Computed values

crystal; space group; method; compression modulus [GPa]; observed
tetragonal Zn2CdBAs4; I-42m, No. 121; r2SCAN+rVV10; 73; -
orthorhombic H3OFeAs2F13; Pnma, No. 62; r2SCAN+U+rVV10; 23; -
orthorhombic Cr4Ta2SiC4P; Pmma, No. 51; r²SCAN; 185; -
monoclinic MoNbAs2; P21/m, No. 11; r²SCAN; 159; -
tetragonal MoNbO4; I41md, No. 109; r2SCAN+U; 215; -
Y5Fe4CoB5; P4/n; r²SCAN; 90; -
trigonal Co2Fe; P-3m1, No. 164; r²SCAN; 201; -
LiNbCrB6; P63/mmc; r²SCAN; 220; -
monoclinic VCuO2; C2/m, No. 12; r2SCAN+U; 157; -
orthorhombic indium monosulfide; -; r2SCAN+rVV10; 34; -
orthorhombic silver antimony sulfide (AgSbS2); Pnma, No. 62; r²SCAN; 34; -
trigonal SiB2O5; P3121, No. 152; r2SCAN+rVV10; 40; -
tetragonal CoLiF4; I41md, No. 109; r2SCAN+U; 76; -
Cd3SeS2; Fdd2; r2SCAN+rVV10; 60; -
cubic SnRh4Fe3; Im-3m, No. 229; r²SCAN; 207; -
monoclinic ordered Cd0.5Zn0.5Sb; P21/m, No. 11; r²SCAN; 36; -
monoclinic iron(II,III) oxide (Fe3O4); P21/m, No. 11; r2SCAN+U; 163; Fe3O4 (magnetite, Fd-3m): bulk modulus = 180 GPa (single crystal, isothermal, natural crystal, single-crystal X-ray diffraction)
rhombohedral W2BeN4; R3m, No. 160; r²SCAN; 322; -
hexagonal AlNiLa3S7; P63, No. 173; r²SCAN; 59; -
monoclinic lithium nickel oxide (LiNiO2); C2/c, No. 15; r2SCAN+U; 136; -
CrTe2; Pa-3; r²SCAN; 47; -
NiPd; P4/mmm; r²SCAN; 195; -
SrCuF4; I4/mcm; r²SCAN; 74; -
tetragonal ordered Ta0.5Nb0.5Mn2Sn; P4/mmm, No. 123; r²SCAN; 121; -